DFT results

With LDA, we obtain for a 2D form of tetragonal F4Sn in I4/mmm (3L) an electron affinity (EA) of 7.60 eV.
With SevenNet-0 (machine-learned potential), we obtain for monoclinic AlHfN3Zr in C2 a volume per atom of 11.2 Å³/atom.
With LDA, we obtain for the (100) facet of tetragonal BNi2 in I4/mcm (9.8-Å-thick slab) a surface energy σ of 3.41 J/m^2.
With PBE+D3(BJ), we obtain for the (11-20) facet of trigonal AlIn2NP2 in P3m1 (7.7-Å-thick slab) an electron affinity (EA) of 4.39 eV.